Simulation summary

| Compound | Case | Theory | Remark | Log10 of the net rate per site in s⁻¹, ignoring competing reactions (150 °C) | Log10 of the net rate per site in s⁻¹, ignoring competing reactions (250 °C) | Log10 of the net rate per site in s⁻¹, ignoring competing reactions (350 °C) |
|---|---|---|---|---|---|---|
| amorphous SiO₂ with 4.1 OH/nm² | reaction O-H* + HfCl4 → O-HfCl3* + HCl at a full inhibitor layer of trimethoxy(propyl)silane (bound by Si(nPr)(OMe)3 + H* → SiC5H13O2* + CH4O; 2.8 per nm²), less one molecule per cell,, supercell area 1.45 nm², p_gas = 10 Pa | transition-state theory on rev-vdW-DF2//r2SCAN+rVV10 | not checked against measurements; an unconfirmed saddle; one patch of a glass that a learned potential made; the separated products may be too high; the slab has a lower form; with estimated vibrations | 4.2 | 4.1 | 4.0 |